Computed values

Calculations on the (001) surface plane of NiSrO2 (space group #63) (3.7 Å thick film) with DFT (LDA) (remark: doubtful: it includes the strain energy of another functional's geometry) yield a γ_surf of 1.41 J/m^2.
Calculations on the (0001) surface plane of geikielite (TiMgO3) (18.5 Å thick film) with DFT-PBEsol yield a γ_surf of 1.11 J/m^2.
Calculations on the (100) surface plane of AgSrSeF (space group #129) (8.4 Å thick film) with PET-OMAD-S+D3(BJ) (machine-learned potential) yield a γ_surf of 1.10 J/m^2.
With CHGNet 0.3.0 (machine-learned potential), we obtain for the (001) surface of rock-salt ScN (space group Fm-3m) (13.6 Å film) a γ_surf of 0.71 J/m^2.
With DFT-PBE, we obtain for the (111) surface of Fe (space group Fm-3m) (5.9 Å film) (remark: doubtful: it includes the strain energy of another functional's geometry) a γ_surf of 2.68 J/m^2. In the lab, Fe (Im-3m) shows a mean surface energy of 1.95 J/m² (in ultra high vacuum or helium).
Calculations on the (10-10) surface of wurtzite AlP (space group P63mc) (10.0 Å film) with DFT-PBEsol yield a γ_surf of 0.87 J/m^2.
Calculations on the (11-20) surface plane of ZrNbN2 (space group #187) (9.1 Å thick film) with DFT-PBEsol yield a γ_surf of 2.69 J/m^2.
Calculations on the (010) surface plane of SnSi2N4 (space group #11) (7.6 Å thick film) with PBEsol+D3(BJ) (remark: doubtful: it includes the strain energy of another functional's geometry) yield a γ_surf of 2.40 J/m^2.